[PET-OMat-S (machine-learned potential)] MgSc3Au2 (space group P4/mmm, #123): bulk elastic modulus = 69 GPa